Relaxed structures from a DFT study of Hg on Ga's site in GaP (F-43m)

They can include metastable forms and reference structures, such as a clean host or a free molecule. Learned potentials proposed many of the starting structures, and made any amorphous part.

A periodic cell (Ga127HgP128, charge -1), relaxed in r2SCAN:
256
Lattice="-10.9039 10.9039 10.9039 10.9039 -10.9039 10.9039 10.9039 10.9039 -10.9039" pbc="T T T"
Ga 10.903 8.178 -8.178
P 6.825 6.813 -6.804
P 12.266 6.814 -6.814
P 9.541 9.541 -6.814
Ga 8.172 13.628 -5.457
Ga 5.455 5.45 -5.448
Ga 8.184 8.178 -5.445
Ga 13.623 8.178 -5.445
P 6.815 4.087 -4.087
P 4.088 6.815 -4.089
P 9.543 6.812 -4.086
P 6.815 9.541 -4.088
P 6.79 14.968 -4.092
Ga 5.438 2.739 -2.721
Ga 16.369 2.739 -2.73
Ga 8.178 5.448 -2.724
Ga 13.629 5.448 -2.728
Ga 5.451 8.178 -2.726
Ga 10.903 8.178 -2.726
Ga 8.178 10.908 -2.728
Ga 5.438 13.616 -2.73
Ga 2.729 16.356 -2.728
P 1.363 1.363 -1.363
P 6.79 1.388 -1.359
P 4.077 4.1 -1.361
P 9.54 4.085 -1.362
P 14.991 4.087 -1.364
P 1.359 6.818 -1.36
P 6.815 6.814 -1.363
P 12.263 6.812 -1.366
P 4.088 9.54 -1.362
P 9.543 9.543 -1.366
P 1.362 12.266 -1.362
P 6.815 12.269 -1.364
P 4.09 14.994 -1.364
P 1.365 17.722 -1.366
Ga 5.449 0.005 0.006
Ga 10.878 0.014 0.015
Ga 2.722 2.73 0.002
Ga 8.172 2.728 0.006
Ga 13.622 2.718 -0.007
Ga 19.079 2.722 -0.003
Ga 10.901 5.448 0
Ga 16.351 5.45 -0.003
Ga -0.002 5.453 0.004
Ga 5.448 5.455 0.002
Ga 2.725 8.18 0.004
Ga 8.184 8.178 -0.006
Ga 13.623 8.178 -0.006
Ga 0.001 10.903 0.004
Ga 5.455 10.906 -0.003
Ga 2.728 13.634 -0.003
P 1.363 -1.363 1.363
P 6.79 -1.36 1.388
P 4.083 1.367 1.367
P 9.537 1.388 1.388
P 14.989 1.359 1.359
P 20.443 1.352 1.352
P 1.361 4.09 1.365
P 6.81 4.095 1.367
P 12.265 4.087 1.362
P 17.714 4.085 1.358
P -1.364 6.814 1.367
P 4.087 6.816 1.365
P 9.541 6.814 1.363
P 14.981 6.813 1.352
P 1.363 9.541 1.367
P 6.825 9.542 1.352
P -1.362 12.266 1.365
P 4.092 12.271 1.358
P 1.364 15.004 1.352
P -1.364 17.719 1.363
Ga 5.438 -2.721 2.74
Ga 16.369 -2.731 2.74
Ga 2.722 0.002 2.73
Ga 8.172 0.005 2.728
Ga 13.622 -0.007 2.718
Ga 19.079 -0.003 2.722
Ga -0.005 2.712 2.713
Ga 5.447 2.731 2.731
Ga 10.899 2.739 2.74
Ga 16.35 2.721 2.721
Ga 13.626 5.45 2.722
Ga 2.718 5.459 2.734
Ga 8.175 5.455 2.73
Ga -0.001 8.178 2.736
Ga 5.465 8.182 2.713
Ga 10.903 8.178 2.726
Ga -2.719 10.896 2.734
Ga 2.731 10.909 2.724
Ga 8.181 10.906 2.722
Ga 0.004 13.643 2.713
Ga 5.456 13.635 2.721
Ga -2.723 16.353 2.73
Ga 2.728 16.359 2.722
P 6.815 -4.087 4.087
P 4.077 -1.362 4.1
P 9.54 -1.362 4.086
P 14.991 -1.365 4.087
P 1.361 1.365 4.09
P 6.81 1.367 4.095
P 12.265 1.362 4.087
P 17.714 1.357 4.085
P -1.367 4.064 4.064
P 4.085 4.093 4.093
P 9.539 4.1 4.1
P 14.987 4.085 4.085
P 1.36 6.817 4.099
P 6.812 6.816 4.09
P 12.267 6.815 4.09
P -1.362 9.539 4.099
P 4.113 9.544 4.064
P 9.54 9.54 4.09
P -4.086 12.263 4.093
P 1.366 12.292 4.064
P 6.82 12.271 4.085
P -1.362 14.991 4.09
P 4.092 14.998 4.085
Ga 5.455 -5.449 5.45
Ga 8.178 -2.724 5.448
Ga 13.629 -2.728 5.448
Ga 10.901 -0.001 5.448
Ga 16.351 -0.003 5.45
Ga 13.626 2.722 5.45
Ga -0.026 5.437 5.438
Ga 16.353 5.446 5.447
Ga -2.741 8.153 5.438
Ga 2.74 8.203 5.438
Ga 0.025 10.918 5.438
Ga 5.454 10.909 5.447
Ga 2.731 13.632 5.447
Ga -0.002 0.004 5.453
Ga 5.448 0.002 5.456
Ga 2.718 2.734 5.459
Ga 8.175 2.73 5.456
Ga 5.443 5.459 5.459
Ga 10.903 5.458 5.459
Ga 8.174 8.18 5.453
Ga -5.444 10.896 5.46
Ga 10.904 10.897 5.459
Ga -2.719 13.622 5.459
Ga 0.001 16.352 5.453
P -1.44 6.739 6.739
P 1.439 9.617 6.739
P 6.825 -6.804 6.814
P 12.266 -6.815 6.815
P 4.088 -4.09 6.816
P 9.543 -4.086 6.813
P 1.359 -1.361 6.818
P 6.815 -1.363 6.815
P 12.263 -1.366 6.813
P -1.364 1.366 6.815
P 4.087 1.365 6.817
P 9.541 1.363 6.815
P 14.981 1.352 6.814
P 1.36 4.098 6.817
P 6.812 4.09 6.817
P 12.267 4.089 6.816
P -6.812 6.814 6.815
P 4.079 6.817 6.817
P 9.538 6.818 6.818
P -4.08 9.539 6.817
P 6.811 9.541 6.815
P -6.813 12.266 6.817
P -1.362 12.257 6.817
P 4.113 12.292 6.812
P 1.363 14.989 6.815
Ga 10.903 -8.178 8.178
Ga 8.184 -5.446 8.178
Ga 13.623 -5.446 8.178
Ga 5.451 -2.726 8.178
Ga 10.903 -2.726 8.178
Ga 2.725 0.004 8.18
Ga 8.184 -0.006 8.178
Ga 13.623 -0.006 8.178
Ga -0.001 2.736 8.178
Ga 5.465 2.712 8.183
Ga 10.903 2.726 8.178
Ga -2.741 5.437 8.153
Ga 2.74 5.437 8.203
Ga 8.174 5.453 8.18
Ga -5.442 8.178 8.178
Hg -0.001 8.178 8.178
Ga 5.441 8.178 8.178
Ga 10.903 8.178 8.178
Ga -8.175 10.903 8.18
Ga -2.741 10.918 8.203
Ga 2.74 10.918 8.153
Ga 8.174 10.903 8.176
Ga -0.001 13.62 8.178
P 9.541 -6.815 9.542
P 6.815 -4.089 9.542
P 4.088 -1.363 9.541
P 9.543 -1.366 9.543
P 1.363 1.366 9.542
P 6.825 1.352 9.543
P -1.362 4.098 9.539
P 4.113 4.064 9.545
P 9.54 4.089 9.541
P -4.08 6.817 9.539
P 6.811 6.814 9.542
P -6.812 9.541 9.542
P 4.079 9.539 9.539
P 9.538 9.538 9.538
P 1.36 12.257 9.539
P 6.812 12.266 9.54
P 1.439 6.739 9.617
P -1.44 9.617 9.617
Ga 8.178 -2.728 10.908
Ga 0.001 0.004 10.903
Ga 5.455 -0.003 10.906
Ga -2.719 2.734 10.897
Ga 2.731 2.724 10.91
Ga 8.181 2.722 10.906
Ga 0.025 5.437 10.919
Ga 5.454 5.446 10.91
Ga -5.444 5.459 10.897
Ga 10.904 5.458 10.898
Ga -8.175 8.18 10.903
Ga -2.741 8.203 10.919
Ga 2.74 8.153 10.919
Ga 8.174 8.176 10.903
Ga 5.443 10.896 10.897
Ga 10.903 10.897 10.898
P 1.362 -1.363 12.267
P 6.815 -1.365 12.269
P -1.362 1.365 12.266
P 4.092 1.357 12.271
P -4.086 4.093 12.263
P 1.366 4.064 12.292
P 6.82 4.085 12.271
P -6.813 6.816 12.266
P -1.362 6.817 12.258
P 4.113 6.811 12.292
P 1.36 9.539 12.258
P 6.812 9.539 12.266
Ga 8.172 -5.458 13.628
Ga 5.438 -2.731 13.617
Ga 2.728 -0.003 13.634
Ga 0.004 2.712 13.644
Ga 5.456 2.721 13.635
Ga 2.731 5.446 13.632
Ga -2.719 5.459 13.622
Ga -0.001 8.178 13.62
P 6.79 -4.093 14.968
P 4.09 -1.365 14.994
P 1.364 1.352 15.004
P -1.362 4.09 14.991
P 4.092 4.085 14.999
P 1.363 6.814 14.99
Ga 2.729 -2.728 16.357
Ga -2.723 2.73 16.354
Ga 2.728 2.722 16.359
Ga 0.001 5.453 16.352
P 1.365 -1.366 17.722
P -1.364 1.363 17.719
